Compound & Case & Functional & Remark & Result \\
\hline
amorphous Al2O3 surface bearing 7.2 OH groups per nm² & reaction O-H* + Mo(NtBu)2(NMe2)2 → O-Mo(NtBu)2(NMe2)* + HNMe2 (Mo(NtBu)2(NMe2)2 = bis(tert-butylimido)bis(dimethylamido)molybdenum) at a full inhibitor layer of ethanol (bound by EtOH + OH* → C2H5O* + H2O; 5.4 per nm²), less one molecule per cell,, 1.11 nm² cell & HSE06-D3(BJ)//r2SCAN+rVV10 & not checked against measurements; one patch of a glass that a learned potential made; the slab has a lower form; the top may be a constrained point on the way into the layer & apparent barrier (transition state vs. separated reactants) 1.33 eV; transition-state energy difference between the inhibited and uninhibited surfaces (inhibited − uninhibited, each at its best site) 2.54 eV \\
amorphous Ta2O5 with 4.7 OH per nm² & reaction Ru(tmm)(CO)3 → Ru(tmm)(CO)2* + CO (Ru(tmm)(CO)3 = tricarbonyl(trimethylenemethane)ruthenium) at a full inhibitor layer of bis(dimethylamino)dimethylsilane (bound by SiMe2(NMe2)2 + H* → SiC4H12N* + C2H7N; 3.1 per nm²), 1.27 nm² cell & rev-vdW-DF2//r2SCAN+rVV10 & not checked against measurements; from a constrained structure, not a true saddle; one patch of a glass that a learned potential made; the slab has a lower form & apparent barrier (transition state vs. separated reactants) 4.21 eV; activation barrier from the adsorbed state 4.58 eV; transition-state energy difference between the inhibited and uninhibited surfaces (inhibited − uninhibited, each at its best site) 3.33 eV \\
amorphous SiO2 surface bearing 4.1 OH groups per nm² & reaction O-[C3H9Si]* + MoO2Br2 → O-MoO2Br* + [C3H9Si]Br at a full inhibitor layer of (dimethylamino)trimethylsilane (bound by SiMe3(NMe2) + H* → SiC3H9* + C2H7N; 2.8 per nm²), less one molecule per cell,, 1.45 nm² cell & HSE06-D3(BJ)//r2SCAN+rVV10 & not checked against measurements; one patch of a glass that a learned potential made; the slab has a lower form & apparent barrier (transition state vs. separated reactants) 1.06 eV; activation barrier from the adsorbed state 1.78 eV; reaction energy from the separated reactants to the adsorbed products -0.37 eV; overall energy change of reaction from isolated reactants to isolated products 0.32 eV \\
amorphous TiO2 surface bearing 4.1 OH groups per nm² & reaction [C5H7O2]* + Hf(NMe2)4 → NMe2* + [C5H7O2]Hf(NMe2)3* (Hf(NMe2)4 = tetrakis(dimethylamido)hafnium) at a full inhibitor layer of acetylacetone (enol) (bound by Hacac + OH* → C5H7O2* + H2O; 2.0 per nm²), less one molecule per cell,, 1.46 nm² cell & HSE06-D3(BJ)//r2SCAN+rVV10 & not checked against measurements; from a constrained structure, not a true saddle; one patch of a glass that a learned potential made & apparent barrier (transition state vs. separated reactants) -0.39 eV; activation barrier from the adsorbed state 1.48 eV \\
silicon-rich hydrogenated amorphous silicon nitride (SiN:H) with 13% H (modelled as Si52N56H16) & reaction Si-H + H2O → Si-OH + H2 of one molecule with one Si-H bond, at one 1.49 Å bond picked as typical, with the attacked Si bonded to 1 H, 1 N and 2 Si, and the leaving H to 1 Si & rev-vdW-DF2 on r2SCAN+rVV10 geometries & barely checked against measurements; the glass is a bond-switching model; probably about 0.2 eV too low, to judge by coupled cluster on molecules & reaction barrier measured from the free molecule and the empty glass 1.62 eV; reaction barrier measured from the molecule's most stable state beside the bond 2.30 eV \\
hydrogenated amorphous silicon carbonitride (SiCN:H) with 21% H (modelled as Si46N32C26H28) & reaction Si-C + NH3 → Si-NH2 + H-C of one molecule with one Si-C bond, at one 1.92 Å bond picked for a low transition state, with the attacked Si bonded to 1 H, 1 N and 2 C, and the leaving C to 1 H and 3 Si at angles of 97°, 112° and 133° to the bond & r2SCAN+rVV10 & barely checked against measurements; the glass is a bond-switching model; this glass's gap and easiest reactions may be those of defects; probably about 0.2 eV too low, to judge by coupled cluster on molecules & reaction barrier measured from the free molecule and the empty glass 0.57 eV; reaction barrier measured from the molecule's most stable state beside the bond 1.08 eV \\
hydrogenated amorphous silicon carbide (SiC:H) with 42% H (modelled as Si40C44H60) & reaction Si-H + H2 → Si-H + H2 of one molecule with one Si-H bond, at one 1.49 Å bond picked for a low transition state, with the attacked Si bonded to 1 H and 3 C, and the leaving H to 1 Si & r2SCAN+rVV10 & barely checked against measurements; the glass is a bond-switching model; other bonds change too; probably about 0.2 eV too low, to judge by coupled cluster on molecules & reaction barrier measured from the free molecule and the empty glass 2.26 eV; reaction barrier measured from the molecule's most stable state beside the bond 2.29 eV \\
amorphous MoO3 slab with a surface OH density of 4.1 per nm², modeling the native oxide on molybdenum & reaction O-H* + MoO2Cl2 → O-MoO2Cl* + HCl at a full inhibitor layer of (dimethylamino)trimethylsilane (bound by SiMe3(NMe2) + H* → SiC3H9* + C2H7N; 2.7 per nm²), less one molecule per cell,, 1.46 nm² cell & optB88-vdW//r2SCAN+rVV10 & not checked against measurements; from a constrained structure, not a true saddle; one patch of a glass that a learned potential made & apparent barrier (transition state vs. separated reactants) -0.28 eV; activation barrier from the adsorbed state 0.77 eV; transition-state energy difference between the inhibited and uninhibited surfaces (inhibited − uninhibited, each at its best site) -0.27 eV \\
bare tungsten(110) & reaction [C4H10N]* + Hf(NMe2)4 → NMe2* + [C4H10N]Hf(NMe2)3 (Hf(NMe2)4 = tetrakis(dimethylamido)hafnium) at a full inhibitor layer of butylamine (bound by BuNH2 → C4H10N* + ½ H2; 6.1 per nm²), 1.48 nm² cell & rev-vdW-DF2//r2SCAN+rVV10 & not checked against measurements; an inhibitor lifts off the surface, over an unknown barrier; from a constrained structure, not a true saddle & apparent barrier (transition state vs. separated reactants) 7.59 eV; activation barrier from the adsorbed state 8.10 eV \\
amorphous HfO2 with 6.7 OH per nm² & reaction [C6H13S]* + Hf(NMe2)4 → NMe2* + [C6H13S]Hf(NMe2)3 (Hf(NMe2)4 = tetrakis(dimethylamido)hafnium) at a full inhibitor layer of hexanethiol (bound by HexSH + OH* → C6H13S* + H2O; 4.2 per nm²), less one molecule per cell,, 1.19 nm² cell & r2SCAN+rVV10 & not checked against measurements; from a constrained structure, not a true saddle; one patch of a glass that a learned potential made; the constraint may raise the top & apparent barrier (transition state vs. separated reactants) 0.31 eV; activation barrier from the adsorbed state 1.10 eV \\
bare Ru(0001) & reaction Ru(C6H6)(chd) → C12H13Ru* + H* (by C-H scission; Ru(C6H6)(chd) = (benzene)(1,3-cyclohexadiene)ruthenium) at a full inhibitor layer of (dimethylamino)trimethylsilane (bound by SiMe3(NMe2) → SiC5H14N* + ½ H2; 1.9 per nm²), less one molecule per cell,, 1.57 nm² cell & optB88-vdW//r2SCAN+rVV10 & not checked against measurements; a higher saddle may lie on the way & apparent barrier (transition state vs. separated reactants) -1.65 eV; activation barrier from the adsorbed state 0.10 eV; transition-state energy difference between the inhibited and uninhibited surfaces (inhibited − uninhibited, each at its best site) 0.81 eV \\
a-Si3N4 with 4.3 NH2/nm² and 4.3 NH/nm² & reaction N-H* + HfCpCl3 → N-Hf(C5H5)Cl2* + HCl (HfCpCl3 = trichloro(cyclopentadienyl)hafnium) at a full inhibitor layer of acetylacetone (enol) (bound by Hacac + NH2* → C5H7O2* + NH3; 3.4 per nm²), 1.16 nm² cell & r2SCAN+rVV10 & not checked against measurements; from a constrained structure, not a true saddle; its edge-sharing tetrahedra may be unusually reactive; one patch of a glass that a learned potential made; the slab has a lower form & apparent barrier (transition state vs. separated reactants) 4.97 eV; activation barrier from the adsorbed state 6.12 eV; transition-state energy difference between the inhibited and uninhibited surfaces (inhibited − uninhibited, each at its best site) 5.62 eV \\
borosilicate glass (BSG) with 4 B atoms per 15 Si atoms (Si30B8O72 cell) & reaction Si-O + HF → Si-F + H-O of one molecule with one Si-O bond, at one 1.63 Å bond picked as typical, with the attacked Si bonded to 4 O, and the leaving O to 2 Si at an angle of 126° to the bond & r2SCAN on r2SCAN+rVV10 geometries & barely checked against measurements; the glass is a bond-switching model; probably about 0.2 eV too low, to judge by coupled cluster on molecules; the highest of 2 saddles & reaction barrier measured from the free molecule and the empty glass 1.10 eV; reaction barrier measured from the molecule's most stable state beside the bond 1.35 eV \\
bare molybdenum(110) & reaction Ru(tmm)(CO)3 → C7H5O3Ru* + H* (by C-H scission; Ru(tmm)(CO)3 = tricarbonyl(trimethylenemethane)ruthenium) at a full inhibitor layer of trimethoxy(propyl)silane (bound by Si(nPr)(OMe)3 → SiC5H13O2* + CH2O* + ½ H2; 2.0 per nm²), 1.54 nm² cell & r2SCAN+rVV10 & not checked against measurements; an unconfirmed saddle & apparent barrier (transition state vs. separated reactants) 0.19 eV; activation barrier from the adsorbed state 0.88 eV; transition-state energy difference between the inhibited and uninhibited surfaces (inhibited − uninhibited, each at its best site) 5.38 eV \\
amorphous HfSiO4 & reaction Hf-O + H2O → Hf-OH + H-O of one molecule with one Hf-O bond, mean over 3 typical bonds & PBE0-D3(BJ) on r2SCAN+rVV10 geometries & barely checked against measurements; a learned potential made the glass; probably about 0.2 eV too low, to judge by coupled cluster on molecules; the search is unsure in glasses with a metal; many such bonds gave no path; at some sites the attacked bond doesn't fully break & reaction barrier measured from the free molecule and the empty glass 0.43 eV \\
non-crystalline SiCN hydrogenated to 39 at.% H (cell formula Si36N22C28H54) & reaction Si-N + H2S → Si-SH + H-N of one molecule with one Si-N bond, at one 1.81 Å bond picked as typical, with the attacked Si bonded to 1 H, 1 N and 2 C, and the leaving N to 3 Si at angles of 109° and 123° to the bond & r2SCAN on r2SCAN+rVV10 geometries & barely checked against measurements; the glass is a bond-switching model; probably about 0.2 eV too low, to judge by coupled cluster on molecules; includes a lasting rearrangement of the glass & reaction barrier measured from the free molecule and the empty glass 1.52 eV \\